compound, system, theory, remark, result
non-crystalline TiO2 with 4.1 surface OH groups per square nanometer, "MoCl5 adsorbed, supercell area 1.46 nm², p_gas = 10 Pa", transition-state theory on rev-vdW-DF2//r2SCAN+rVV10, not checked against measurements; includes a surface proton's move; one patch of a glass that a learned potential made, "log10(equilibrium coverage) of the molecularly adsorbed species at 250 °C, as a fraction of sites and with reactions neglected -3.6"
hydroxyl-covered (0001) face of alpha-Al2O3 bearing 15.3 bridged OH groups per square nanometre, "C atom (in C4H12NSi; bonded to 3 H and N; one of 2 alike) of the adsorbed product of the step O-H* + SiMe2(NMe2)2 → O-SiMe2(NMe2)* + HNMe2, adsorption density 0.73 nm⁻²", r2SCAN ΔSCF on r2SCAN+rVV10 geometries, "its lab check passed, but had no case like this; the product may have lower forms", C 1s XPS peak position on a binding-energy scale zeroed at the adsorbate-free surface's vacuum level and calibrated with one measured line 290.16 eV